Computed values

[DFT-r2SCAN] HfGeCl6 (#146): formation energy = -1.7 eV/atom
[DFT-r2SCAN] Ta3CuO8 (#2): formation energy = -2.8 eV/atom
[HSE06+D3] Ca2Sb2Te2S3 (P-3m1): formation energy = -1.2 eV/atom
[DFT-r2SCAN] Mg7CrS8 (I4/mmm): formation energy = -1.6 eV/atom
[DFT-r2SCAN] PtCoSi (#62): formation energy = -0.5 eV/atom
[DFT-r2SCAN] AlCd2BiCl4 (#141): formation energy = -1.1 eV/atom
[r2SCAN+rVV10] Ru3ThC (#221): formation energy = -0.3 eV/atom
[r2SCAN+rVV10] wurtzite BBi: formation energy = 0.8 eV/atom
[DFT-r2SCAN] Os2TiAl (Fm-3m): formation energy = -0.7 eV/atom
[DFT-PBEsol] WB (#63): formation energy = -0.3 eV/atom [measured: WB (α, tetragonal Bg α-MoB-type, I41/amd): formation enthalpy = -63 kJ/mol, or -0.326 eV/atom (298 K)]
[r2SCAN+rVV10] ordered In0.5Ga2.5S4 (#9): formation energy = -0.8 eV/atom
[r2SCAN+rVV10] RhSiSe (#61): formation energy = -0.7 eV/atom
[r2SCAN+U] Ni11O12 (#151): formation energy = -1.1 eV/atom
[DFT-r2SCAN] Na4Ca4Mn8Sn3Sb5 (P4mm): formation energy = -0.5 eV/atom
[rev-vdW-DF2] NiSrO3 (#15): formation energy = -1.8 eV/atom
[r2SCAN+rVV10] Sc3Se4 (#12): formation energy = -2.0 eV/atom